SnFe2I6 in C2/m by r²SCAN+rVV10 -> energy of formation -0.6 eV per atom
CuSiP2 in I-42d, tetragonal by DFT-PBEsol -> energy of formation -0.1 eV per atom
Sr2ZnCdO2Te2 in Cm, monoclinic by MS2 (remark: doubtful: it includes the strain energy of another functional's geometry) -> energy of formation -1.6 eV per atom
ordered ReAs1.5P2.5 in P1, triclinic by DFT-r2SCAN -> energy of formation -0.2 eV per atom
InAlGaP2Sb in Cm, monoclinic by DFT-HSE06 -> energy of formation -0.3 eV per atom
CrCo2 in Immm by MACE-MPA-0 (machine-learned potential) -> energy of formation 0.1 eV per atom
InGa5Sb3As3 in P3m1, trigonal by DFT-PBEsol -> energy of formation -0.2 eV per atom
Sc2Ni2Si in Immm by DFT (LDA) -> energy of formation -0.8 eV per atom
NbW3CN3 in Amm2 by optPBE-vdW -> energy of formation -0.5 eV per atom
Ca2Cu2SbAs in Imma by SevenNet-l3i5 (machine-learned potential) -> energy of formation -0.7 eV per atom
Sr3Ga3Ge2SbO14 in P321, trigonal by MACE-MPA-0 (machine-learned potential) -> energy of formation -2.3 eV per atom
Ca3In2Al in P4/mmm, tetragonal by PET-MAD-S 1.6 (machine-learned potential) -> energy of formation -0.4 eV per atom
Cs4BeSb2 in R-3m, rhombohedral by DFT-HSE06 -> energy of formation -0.4 eV per atom
NaLa2TaS6 in R3, rhombohedral by DFT-r2SCAN -> energy of formation -1.8 eV per atom
FeRu3Al4 in P4/mmm, tetragonal by DFT-r2SCAN -> energy of formation -0.6 eV per atom
Na2PbSnCl6 in R3 by DFT (LDA) (remark: doubtful: it includes the strain energy of another functional's geometry) -> energy of formation -1.5 eV per atom